Calculated properties

* YPdAs [P63mc], (11-20) surface, 6.4 Å film: PBEsol γ_surf 1.4 J/m2
* ordered Au2Sn0.5Si0.25Ge0.25Sb [No. 12]: PBEsol ΔE_f 0.0 eV per atom
* (10-10)-oriented C1 Hf4 N3 surface [No. 164], 5.5 Å film: PBEsol γ_surf 2.6 J/m2
* Al3 Ni1 Pt2 Ti3 [No. 189]: r2SCAN compression modulus 168 GPa
* Cd5 S3 Te3 Zn1 [No. 8], neutral sulfur on the tellurium site (site 3 of 3), 36-atom cell, from the pure elements: r2SCAN formation energy E_f -0.4 eV
* CaThBr6 [Pmma]: r2SCAN+D3(BJ) directional harmonic mean hole mass ⟨1/m_h*⟩⁻¹ 1.036 m_0, polycrystalline shear modulus in the Voigt-Reuss-Hill approximation 11.60 GPa, Hill Young's modulus E_H 30.07 GPa, VRH Poisson's ratio 0.296
* vanadium(III) fluoride [No. 221], neutral missing vanadium atom, 32-atom cell: r2SCAN-L density of electronic states g(E) within roughly 0.4 eV on either side of the Fermi level 0.366 states/eV per atom, spin polarization P close to the Fermi level 99.97 %, net spin magnetic moment per cell 11 Bohr magnetons, largest on-site spin moment 1.944 Bohr magnetons
* In1 O4 Rb2 Tl1 [No. 10]: HSE06 calculated widest band gap in the vicinity of the Fermi level 2.449 eV, calculated energy gap between occupied and unoccupied states 2.449 eV
* CdHg4SeTe4 [Imm2], (010) surface, 9.1 Å film: r2SCAN mean NN distance 2.733 angstrom, height difference between the highest and lowest nuclei in the film 7.710 angstrom, minimum interatomic distance 2.600 angstrom
* In2GeS [I-42d], (110) surface, 6.3 Å film: r2SCAN ionisation energy 4.9 eV
* tungsten diarsenide [No. 12], substitutional platinum impurity at the tungsten site, 5% Pt: PBEsol density of electronic states g(E) within roughly 0.4 eV on either side of the Fermi level 0.400 states/eV per atom
* AuCuSn2 [R-3]: PET-MAD-S 1.6 (machine-learned potential) softest optical mode frequency at q = 0 (negative if unstable) 47.69 cm⁻¹